We ran r²SCAN on UPAs(100) surface (space group #129) (film thickness 3.8 Å) (remark: doubtful: it includes the strain energy of another functional's geometry) and found that its E<sub>surf</sub> is 1.2 J/m2.